* Co1 Pt8 (I4/mmm): GGA-PBEsol (remark: doubtful: two programs disagree under PBEsol) formation energy from the elements -0.03 eV/atom
* Be2 S1 Se3 Zn2 (Cm): r2SCAN+D3(BJ) formation energy from the elements -0.92 eV/atom
* Ca2 Ge1 Si1 Zn2 (P-6m2): WC (remark: doubtful: it includes the strain energy of another functional's geometry) formation energy from the elements -0.51 eV/atom
* Se2Br (C2/m): PBEsol+D3 (remark: doubtful: it includes the strain energy of another functional's geometry) formation energy from the elements -0.17 eV/atom
* B2 Rh1 (Pmmn): GGA-PBEsol formation energy from the elements -0.14 eV/atom
* ordered Sn₀.₅Ge₂.₅Pb₂ (R3m): PET-MAD-S 1.6 (machine-learned potential) formation energy from the elements 0.19 eV/atom
* H1 Rb3 Te1 (Pm-3m): HSE06 hybrid DFT formation energy from the elements -0.74 eV/atom
* Au1 Pt1 Rh1 Zr1 (Pmmm): DFT-LDA formation energy from the elements -0.83 eV/atom